DFT results

Calculations on substitutional Cd on the Ag site (next to 8 Ag, 2 Al and 2 In) in ordered Ag₃In₀.₅Al₀.₅ [P4/mmm] (substituted fraction x = 1/24) with HISS yield a density of states within about 0.4 eV of the Fermi level of 0.240 states/eV per atom.
With DFT-HSE06, we obtain for substitutional B on the C site (site 4 of 5) in Ti₃VWC₅ [R3m] (substituted fraction x = 1/20) a density of states within about 0.4 eV of the Fermi level of 0.218 states/eV per atom.
Calculations on substitutional C on the N site in V₃PtN [Pm3̄m] (substituted fraction x = 1/7) with r2SCAN+SOC yield a density of states within about 0.4 eV of the Fermi level of 0.897 states/eV per atom.
With r2SCAN+rVV10, we obtain for trinickel silicide (Ni₃Si) [Pm3̄m] a density of states within about 0.4 eV of the Fermi level of 0.588 states/eV per atom.
Calculations on the neutral Sc vacancy in Mg₇Sc [I4/mmm] (72-atom host supercell) with DFT-r2SCAN yield a density of states within about 0.4 eV of the Fermi level of 0.517 states/eV per atom.
With DFT (LDA), we obtain for HfRh₂Ag [P4/mmm] a density of states within about 0.4 eV of the Fermi level of 0.853 states/eV per atom.
With mBEEF, we obtain for a neutral In-on-Bi antisite (site 2 of 2) in In12SnBi3 [P4/mmm] (32-atom cell) (remark: doubtful) a density of states within about 0.4 eV of the Fermi level of 0.441 states/eV per atom.
With vdW-DF3-opt1, we obtain for substitutional Pt on the Ni site (next to 4 Al, 4 Ni, 2 Ru and 4 Ti) in Ti₂Ru₃Ni₂Al₃ [P4mm] (substituted fraction x = 1/8) a density of states within about 0.4 eV of the Fermi level of 0.404 states/eV per atom.